First-principles data

When 2H-AlP (101̄0) (10.1 Å film) is calculated with GGA-PBE, the conduction band minimum below the vacuum level is 3.86 eV.

When IrPd₂NiGe₂ (001) [P4̄m2] (12.7 Å film) is calculated with GGA-PBE, the density of states N(E) averaged over approximately EF ± 0.2 eV is 0.475 states/eV per atom.

When tetragonal MoB (110) (6.6 Å film) is calculated with LDA, the E_surf is 3.24 J m⁻².

We ran GGA-PBEsol on Na₃ICl₂ [C2/c] and found that its formation energy is -1.66 eV/atom.

We ran vdW-DF2 on TaMoN (100) [P4/nmm] (7.7 Å film) and found that its vacuum work function is 3.81 eV.

We ran GGA-PBE on a neutral W vacancy in WO3 [Pm-3m] (32-atom cell) and found that its net spin magnetic moment per cell is 6 μB and its max. atomic spin moment ms is 0.739 μB.

We ran optB86b-vdW on beta-Ga₂O₃ [C2/m] and found that its calculated smallest valence-to-conduction band gap at the same k-point is 2.363 eV. Experiment gives it a smallest direct gap of 4.9 eV (β, ARPES).

When CuPt-ordered InGaSb₂ is calculated with PET-MAD-S 1.6 (machine-learned potential), the volume per atom is 32.0 Å³ per atom.

When Ti₃Nb₂CN₄ [Cm] is calculated with PET-MAD-S 1.6 (machine-learned potential), the bulk modulus K is 264 GPa.

When rhombohedral In₂O₃ (0001) (4.9 Å film) is calculated with GGA-PBE, the average nearest-neighbor distance is 2.045 Å, the film thickness (nucleus to nucleus) is 3.178 Å and the min. internuclear distance is 2.011 Å.

When selenium on the sulfur site (Se_{S}) in lautite (CuAsS) [Pnma] (1 in 8) is calculated with r2SCAN+SOC, the density of states N(E) averaged over approximately EF ± 0.4 eV is 0.076 states/eV per atom.

When Si₃Ge₃N₈ [R3̄m] is calculated with GGA-PBE, the volume per atom is 9.3 Å³ per atom.

When an isolated sheet of Ge₆TeS₅ is calculated with LDA, the conduction band minimum below the vacuum level is 3.54 eV.

We ran HSE03 on a neutral germanium vacancy defect (Vac_{Ge}) (site 6 of 6) in SnSiGe₂ [P3m1] (36-atom cell) (remark: doubtful) and found that its net spin magnetic moment per cell is 0.493 μB and its max. atomic spin moment ms is 0.136 μB.

We ran r²SCAN on phosphorus on the oxygen site (P_{O}) (next to 1 Ga and 3 In) in GaZnInO₄ [R3m] (1 in 16) and found that its a is 3.342 Å, its c is 26.56 Å, its average nearest-neighbor distance at the 4-coordinate dopant site is 2.392 Å and its relative change in mean atomic volume is 5.072 %.

When a neutral tungsten antisite on the titanium site (W_{Ti}) (next to 3 Ti, 12 W and 1 Zr) in HfZrTi₂W₈ [P3m1] (36-atom cell) is calculated with GGA-PBE, the average displacement of first-nearest-neighbor atoms away from the defect site is -0.005 Å and the maximum atomic displacement in the host lattice is 0.011 Å.

When KNdO₂ (112̄0) [R3̄m] (3.6 Å film) is calculated with GGA-PBE, the net magnetic moment μ is 0.75 μB per atom.

When an isolated sheet of CdI2-type SnSe₂ (5 layers) is calculated with PBE+D3, the conduction band minimum below the vacuum level is 5.47 eV. When SnSe2 (P-3m1) is measured, the electron affinity is 5.18 eV (n-type).

When PtNi₂ (100) [Immm] (5.3 Å film) is calculated with vdW-DF-C09, the E_surf is 3.03 J m⁻².

When arsenic on the sulfur site (As_{S}) in CsLi₃S₂ [P3̄m1] (1 in 12) is calculated with GGA-PBEsol (remark: doubtful: it includes the strain energy of another functional's geometry), the ΔE_sub is 3.23 eV.

When Ga₄Sc₂AlInO₁₂ [P1] is calculated with GGA-PBEsol, the volume per atom is 11.4 Å³ per atom.

We ran GGA-PBE on Sr₂HfO₄ (010) [Pbam] (10.3 Å film) and found that its conduction band minimum below the vacuum level is 1.54 eV.

When an isolated sheet of Bi₆TeS₅Se₃ is calculated with r2SCAN+D3(BJ) (remark: doubtful: it includes the strain energy of another functional's geometry), the formation energy is -0.40 eV/atom.

We ran PBE+D3 on Ga₄AsN₃ [P4̄3m] and found that its energy relative to the composition-weighted average of GaAs and GaN in their F4̄3m forms is 264.7 meV/atom.